{"compound": "α-quartz SiO2(0001) with 9.7 geminal silanols per nm², after 6.3 exchanges per nm² of OH for F", "system": "one impact of a neutral 25 eV Ar atom, incident along the normal, on a line that passes 0.42 Å from F at the top and 1.70 Å from H 0.1 Å below the top, slab at 0 K", "method": "r²SCAN molecular dynamics", "remark": "not checked against measurements; one trajectory, not a mean", "polar exit angle θf of scattered Ar, measured from the normal [°]": 29, "total scattering angle of reflected Ar with respect to the incident beam direction [°]": 151}
{"compound": "hydroxylated monoclinic HfO2(001), with 7.6 bridging OH per nm², after adding 7.6 HF per nm²", "system": "one impact of a neutral 50 eV Ar atom, incident along the normal, aimed at a point 0.1 Å from the highest Hf atom, on a line that passes 0.70 Å from F at the top and 1.99 Å from H at the top, slab at 0 K", "method": "r²SCAN molecular dynamics", "remark": "not checked against measurements; one trajectory, not a mean", "polar exit angle θf of scattered Ar, measured from the normal [°]": 24, "total scattering angle of reflected Ar with respect to the incident beam direction [°]": 156, "exit angle of the HF ejected from the front (from the normal) [degrees]": 23, "exit angle of the H2O ejected from the front (from the normal) [degrees]": 43}